Calculated properties

With PET-MAD-S 1.6 (machine-learned potential), we obtain for Ga3P2N (I-4m2) an average κ_L at 300 K of 31.63 W/(m·K), a phonon thermal conductivity perpendicular to the c-axis at 300 K of 32.80 W/(m·K) and a mean κ_lat of the monoisotopic crystal at T = 300 K of 32.67 W/(m·K). Calculations on zinc-blende BeTe (+1.5% biaxial strain parallel to (001)) with PET-OMAD-S (machine-learned potential) yield an average κ_L at 300 K of 79.39 W/(m·K), a phonon thermal conductivity perpendicular to the c-axis at 300 K of 79.75 W/(m·K), a lattice thermal conductivity in the c direction at 300 K of 78.69 W/(m·K) and a mean κ_lat of the monoisotopic crystal at T = 300 K of 153.9 W/(m·K). Calculations on wurtzite SiC with PET-MAD-S 1.6 (machine-learned potential) yield an average κ_L at 300 K of 465.1 W/(m·K), a phonon thermal conductivity perpendicular to the c-axis at 300 K of 488.3 W/(m·K), a lattice thermal conductivity in the c direction at 300 K of 418.9 W/(m·K) and a mean κ_lat of the monoisotopic crystal at T = 300 K of 511.1 W/(m·K). Experiment gives SiC (6H, P63mc) a thermal conductivity of 4.9 W/(cm K) (in the basal plane, 298 K) and a thermal conductivity of 273 W/(m K) (single crystal, along c, 300 K, semi-insulating). Experiment gives SiC (phase not stated) a thermal conductivity of 4.9 W/(cm K) (300 K). With PET-OMat-S (machine-learned potential), we obtain for half-Heusler TiNiSn an average κ_L at 300 K of 14.28 W/(m·K) and a mean κ_lat of the monoisotopic crystal at T = 300 K of 14.93 W/(m·K). In the lab, it shows a thermal conductivity of 8 W/(m K) (half-Heusler, polycrystal, 298 K, approximate, total, arc melted and annealed, steady state).